formula & system & theory & remark & ¹¹⁵In nuclear quadrupole coupling constant (C_Q) [MHz] \\
\hline
amorphous 1:1:4 indium-gallium-zinc oxide & In atom (bonded to 5 O; 3.40 Å from the defect) at an O vacancy holding two H (charge +2; as one H on metal and a hydroxyl; the missing O was bonded to 2 Ga and 1 Zn; nearest metals Ga at 1.8 Å, Zn at 1.9 Å, Ga at 2.0 Å, Ga at 3.2 Å and Ga at 3.4 Å) & HSE06 on r2SCAN geometries & such values missed their lab check, which had only other elements; a learned potential made the glass; the sign means little, as η is near 1 & 113 \\
In2O3 with an amorphous structure & In atom (bonded to 6 O at 2.19 to 2.32 Å), quenched structure 4, no defects & HSE06 on r2SCAN geometries & such values missed their lab check, which had only other elements; a learned potential made the glass & 102 \\